Calculated properties

PBEsol on r2SCAN+rVV10 geometries predicts that a freestanding (010)-oriented Hf0.5Zr0.5O2 thin film 6 cation layers thick, cut from the ferroelectric orthorhombic Pca2_1 phase ([001] polar axis, Hf and Zr on alternating atomic planes, H2O adsorbed on both surfaces at 2 per 27 Å² each) (remark: the same calculation in r2SCAN+rVV10 missed its lab check) has a surface energy (mean of both faces, relative to the crystal and free H2O at 0 K) of -0.19 J/m2.